First-principles data

At the PET-MAD-S 1.6 (machine-learned potential) level, Mo<sub>4</sub>HfSc (space group F-43m, No. 216) shows a formation energy of -0.11 eV/atom.
At the PBEsol level, CuAuSc (space group P4/mmm, No. 123) shows a DOS within ~0.4 eV of E<sub>F</sub> of 0.355 states/eV per atom and a max. Γ phonon freq. (computed cell) of 268.2 cm^-1.
According to BEEF-vdW, Ti<sub>4</sub>W<sub>3</sub>Ta<sub>2</sub> (space group P-3m1, No. 164) has a formation energy of 0.07 eV/atom.
At the PBEsol level, chalcopyrite GaCuTe<sub>2</sub> (+3% uniaxial deformation along [110]) (remark: without LO-TO splitting) shows a highest-frequency Γ mode without LO–TO splitting of 204 cm^-1.
At the HSE06 level, Au<sub>2</sub>Mn (space group I4/mmm, No. 139) shows a formation energy of -0.34 eV/atom.
According to revTPSS, ordered LaNiGe<sub>0.5</sub>Si<sub>0.5</sub> (space group P-6m2, No. 187) (remark: doubtful: it includes the strain energy of another functional's geometry) has a formation energy of -0.70 eV/atom.
At the PBEsol level, Au3Sn6BiSb2 (space group C2/m) (-1.5% uniaxial strain along [001]) (remark: without LO-TO splitting) shows a highest-frequency Γ mode without LO–TO splitting of 133 cm^-1.
At the r2SCAN level, Ca<sub>4</sub>PBr<sub>5</sub> (space group C2/m, No. 12) shows a lowest optical-branch frequency at the BZ center (negative for an imaginary mode) of 45.85 cm^-1, a mean electronic dielectric constant ε<sub>∞</sub> of 3.613 and a zero-frequency electronic refractive index (directional average) of 1.901.